First-principles data

Formula & Space group & Functional & Energy of formation [eV per atom] \\
\hline
Cr$_5$V & Cmmm, orthorhombic & PET-OMat-S (machine-learned potential) & -0.04 \\